Within GAM, Pd3Au2In2Sn intermetallic (R3m) (remark: doubtful: it includes the strain energy of another functional's geometry) is found to have an E_form of -0.18 eV/atom.
A Ge substitutional on O in NiO (nickel oxide) (R-3m) (1 out of 32) was studied in HSE06, where its total spin moment ms of the cell equals 0.000 Bohr magnetons and its largest single-site spin moment (m_max) equals 1.617 Bohr magnetons.
The (100) surface of Pu2Pd2In intermetallic (P4/mbm) (slab thickness = 7.4 Å) was studied in r2SCAN (remark: not the ground state), where its magnetization M equals 2.26 μB per atom.
A neutral interstitial Au atom in B1 InAs (32-atom supercell, As-rich conditions) was studied in r²SCAN+SOC, where its formation enthalpy equals 0.11 eV.
Within r2SCAN, a neutral Zr vacancy (14-fold site) in Zr6FeBi2 intermetallic (P31m) (27-atom simulation cell, with respect to the elemental phases) is found to have a formation enthalpy of 2.84 eV.
Within rMS-RPBEl, a neutral Hf vacancy (8-fold site) in Hf5Si4 (hafnium silicide) (P-31m) (simulation box of 54 atoms) is found to have an electronic density of states near the Fermi level (within about 0.4 eV) of 0.456 states/eV per atom.
TiCu2 (P6/mmm) was studied in PBEsol, where its bulk elastic modulus equals 154 GPa.
Within SevenNet-l3i5 (machine-learned potential), the (10-10) surface of YPt2Sn intermetallic (P6_3/mmc) (slab thickness = 7.8 Å) is found to have a specific surface energy of 1.25 J m⁻².
Within optB88-vdW, Ba2Cu2Cd2S5 (C2/m) is found to have a hole eff. mass (directional harmonic avg.) of 0.627 mₑ.
Within PBEsol, BaNaSF (P4/nmm) is found to have a V/N of 21.9 Å³/atom.
The (110) surface of CrFeSi (F-43m) (13.1 Å film) was studied in PBEsol, where its specific surface energy equals 3.03 J m⁻².
SnAgBaNaSe4(100) (I-4) (slab thickness = 7.4 Å) was studied in PBEsol, where its specific surface energy equals 0.25 J m⁻².
NbRhPtCu intermetallic (I-4m2) was studied in PBEsol, where its lowest zone-center optical phonon frequency (negative if imaginary) equals 147.7 cm-1.
Neutral Hg on the Te site (site 5 of 5) in Cd4HgTe5 (cadmium mercury telluride) (Cm) (simulation box of 30 atoms) was studied in PBEsol (remark: doubtful), where its calculated energy gap between occupied and unoccupied states equals 0.094 eV.
Within PBEsol, Sr substituting for Ba in Ba3Mg4Zn4 (I-42m) (1 in 9) is found to have an electronic density of states near the Fermi level (within about 0.4 eV) of 0.804 states/eV per atom.
The (110) surface of Ti4Ru5Sn intermetallic (P4/mmm) (slab thickness = 6.5 Å) was studied in PET-OMat-S (machine-learned potential), where its specific surface energy equals 2.11 J m⁻².